Calculated properties

At the DFT (r2SCAN) level, La₂PTe (R3̄m, #166) shows a magnetic moment of 0.00 μB/atom. At the r2SCAN+U level, Ba₇Cu₄La₁₆O₄₀Pt₄Sn (P1, #1) (remark: the magnetic order is undecided) shows a magnetic moment of 0.06 μB/atom. At the hybrid DFT (HSE06) level, AuBiO₂ (P2₁/m, #11) shows a magnetic moment of 0.00 μB/atom. According to DFT (r2SCAN), Ni3Cu4Zn (C2/m) (remark: the magnetic order is undecided) has a magnetic moment of 0.00 μB/atom. At the DFT (r2SCAN) level, BiCaSc (P4/nmm, #129) shows a magnetic moment of 0.00 μB/atom. At the DFT (r2SCAN) level, Dy2GaSi (Amm2) (remark: 4f moments left out; the magnetic order is undecided) shows a magnetic moment of 0.00 μB/atom. At the r2SCAN+rVV10 level, Au₃Bi₂Na₃ (R3̄m, #166) shows a magnetic moment of 0.00 μB/atom. At the DFT (r2SCAN) level, Au₂Co₁₃ (P1̄, #2) shows a magnetic moment of 1.70 μB/atom. According to DFT (r2SCAN), Co₂Ga₃La₃ (C2/m, #12) has a magnetic moment of 0.00 μB/atom. According to DFT-PBEsol, Pd₁₃Rh₂ (P3̄m1, #164) has a magnetic moment of 0.00 μB/atom. According to r2SCAN+rVV10, cobalt hydrogencyanamide (Pnnm, #58) (remark: the magnetic order is undecided) has a magnetic moment of 0.33 μB/atom. At the HSEsol level, Mg8HgCd15Se16S8 (P1) shows a magnetic moment of 0.00 μB/atom.